1. H-covered Si(001)-2×1, calculated in a cell of four dimers, reaction H* + H* → H2(g) (recombinative desorption) at the two atoms of one dimer (Si-H and Si-H), cell cross-section 1.18 nm² parallel to the surface: r2SCAN+rVV10 (remark: this method missed its lab check on barriers) activation energy 2.68 eV, reverse activation energy from the adsorbed products 0.51 eV
2. amorphous SiO₂ surface bearing 4.1 OH groups per nm², reaction C4H12NOSi* + H* → C4H13NOSi at a full inhibitor layer of bis(dimethylamino)dimethylsilane (bound by SiMe2(NMe2)2 + H* → SiC4H12N* + C2H7N; 2.1 per nm²), cell footprint 1.45 nm²: ωB97M-V//r2SCAN+rVV10 (remark: r2SCAN+rVV10 missed its lab check on layers' densities and losses; a lower path may exist; one patch of a glass that a learned potential made; the products lie above the transition state; the slab has a lower form) activation barrier 1.74 eV